* CsPbBrCl2 (P4/mbm): r2SCAN+rVV10 formation energy -1.71 eV/atom
* Ba2MgB6O12 (R-3): r2SCAN formation energy -2.87 eV/atom
* SrLaPt₂Ge₄ (Amm2): r2SCAN formation energy -0.90 eV/atom
* PdAu₆In₂ (C2/m): r2SCAN formation energy -0.19 eV/atom